Simulation summary

## TaIr (Pmma), (001) surface, 14.4 Å film
DFT (PBEsol) results
surface energy: 2.8 J/m2

## Ta3NbV (C2/m), (100) surface, 13.2 Å film
r2SCAN+SOC results
remark: doubtful: it includes the strain energy of another functional's geometry
surface energy: 2.8 J/m2

## ordered Hg0.5Zn0.5S(010) surface (Cm), 5.9 Å film
hybrid DFT (HSE06) results
surface energy: 0.3 J/m2

## CuSc2Se(110) surface (Cmcm), 10.8 Å film
rVV10 results
remark: doubtful: it includes the strain energy of another functional's geometry
surface energy: 1.4 J/m2

## FeRh4Si2(0001) surface (R-3m), 19.9 Å film
hybrid DFT (HSE06) results
remark: doubtful: it includes the strain energy of another functional's geometry
surface energy: 1.8 J/m2

## Co5GaAl4 (P4/mmm), (110) surface, 6.0 Å film
DFT (r2SCAN) results
surface energy: 2.3 J/m2

## tungsten dioxide(110) surface (Fm-3m), 3.5 Å film
hybrid DFT (HSE06) results
remark: doubtful: it includes the strain energy of another functional's geometry
surface energy: 0.7 J/m2

## AlIn4PSb4(010) surface (Imm2), 11.2 Å film
hybrid DFT (HSE06) results
surface energy: 0.5 J/m2

## CoPt2W(100) surface (I4/mmm), 3.8 Å film
EAM (force field) results
surface energy: 2.4 J/m2

## lutetium scandate(11-20) surface (P63/mmc), 7.0 Å film
hybrid DFT (HSE06) results
surface energy: 1.3 J/m2

## FeNiPdPt(11-20) surface (R3m), 6.7 Å film
PET-OMat-S (machine-learned potential) results
surface energy: 1.9 J/m2

## HfMo2N4Ti(010) surface (C2/m), 5.8 Å film
HISS results
remark: doubtful: it includes the strain energy of another functional's geometry
surface energy: 2.1 J/m2